Calculated properties

Formula, Case, Functional, Remark, O K-edge absorption cross section at the 1st of 3 peaks [Mb], σ_abs at O K-edge peak 2 of 3 [Mb], O K-edge NEXAFS cross section at the 3rd of 3 maxima [Mb]
a-InGaZnO4 obtained at a quenching rate of 270 K ps⁻¹, "O atom (neighbours Ga at 1.85 Å (which has 4 O), Ga at 1.95 Å (5 O), Zn at 2.10 Å (4 O), In at 2.24 Å (5 O); 2.92 Å from the defect) at an O vacancy (charge +2; the missing O was bonded to 2 In and 1 Ga; nearest metals In at 2.6 Å, In at 2.6 Å, Zn at 2.8 Å, In at 2.9 Å and Ga at 3.1 Å), 1 eV broadening, energy scale calibrated to ZnO's measured peak", r2SCAN with a full core hole, not checked against measurements; a learned potential made the glass, 1.53, 0.59, 0.48